Calculated properties

Task: estimate the r²SCAN+D3(BJ) result for SrBi2HfO6 in R3 (at 4 GPa).
Answer: lowest zone-centre optic mode frequency (negative when imaginary) 83.47 cm⁻¹, one-third of the trace of the high-frequency dielectric tensor 5.255, n∞ (orientational average) 2.292 and refractive index difference ne − no -0.084